[r2SCAN on r2SCAN+rVV10 geometries] hydroxylated monoclinic HfO2(-111) surface (2.3 terminal OH/nm², 2.3 bridging OH/nm²), surface Hf atom (bonded to 6 O and H, and to C of the adsorbate; 1.8 Å below the adsorbate-free surface's top heavy atom) beside the adsorbed product of the step O-H* + Hf(MeCp)2Me(OMe) → O-Hf(MeCp)Me(OMe)* + MeCpH, coverage = 0.76/nm2 (remark: the product may have lower forms): ground-state q_Bader(Hf) = 2.63 e, Hf Bader charge (core-hole state, incl. hole charge) = 2.76 e